bcc Fe (Im-3m, no. 229) | PBE+D3 | net magnetization 2.13 μB per atom [experiment: saturation moment per atom 2.216 μB (near 0 K)]
Eu (Im-3m) | vdW-DF-cx (remark: in its own antiferromagnetic order) | net magnetization 0.00 μB per atom